Calculated properties

## Ir(111)-(2×2) with 0.25 ML of O in fcc sites, surface Ir atom (bonded to O and 9 Ir, and to O of the adsorbate; 1.1 Å below the adsorbate-free surface's top heavy atom) beside intact adsorbed RuO4, adsorbed at an areal density of 0.98/nm²
r²SCAN ΔSCF on r²SCAN+rVV10 geometries results
remark: its lab check passed, but had no case like this; a bond of the surface opens
core-level Ir 4f7/2 binding energy (from the Fermi level, calibrated to one measured line): 61.05 eV
core-level Ir 4f7/2 binding-energy shift (relative to the substrate's own line): 0.24 eV
initial-state part of the Ir 4f7/2 shift (relative to the substrate's own line): 0.16 eV
final-state (screening) part of the Ir 4f7/2 shift (relative to the substrate's own line): 0.08 eV